Simulation summary

| compound | system | functional | remark | result |
|---|---|---|---|---|
| interface model of orthorhombic Hf0.5Zr0.5O2(100) on a-SiO2 | O atom (bonded to 2 Zr at 2.01 to 2.25 Å and 1 Hf at 2.08 Å; 2.4 Å from the defect's centre; 3.1 Å into the orthorhombic Hf0.5Zr0.5O2 from the interface) at an O vacancy (charge +2; 4.5 Å into the orthorhombic Hf0.5Zr0.5O2 from the interface) in a stack | r2SCAN ΔSCF on HSE06 geometries | atoms' shifts narrowly missed their lab check; one small model of the interface; the alloy is an ordered stand-in; includes a wider rearrangement of the stack | ΔEB(O 1s) relative to the mean defect-free o-Hf0.5Zr0.5O2 line 0.13 eV |
| amorphous InGaZnO_x (In/Ga/Zn molar ratio 2/1/2) | O atom (of a hydroxyl; neighbours Ga at 1.96 Å (which has 5 O), In at 2.26 Å (6 O), In at 2.26 Å (6 O); H at 1.004 Å; 1.0 Å from the defect) at interstitial H (charge +1; as a hydroxyl; nearest metals Ga at 2.5 Å, Ga at 2.5 Å, Zn at 2.6 Å, In at 2.7 Å and In at 2.7 Å) | HSE06 ΔSCF on r2SCAN geometries | a learned potential made the glass; includes a lasting rearrangement of the glass; without the cell's charged background, about 0.2 eV higher per unit of positive charge | XPS chemical shift ΔEb of the O 1s level relative to its mean in the defect-free film 1.69 eV |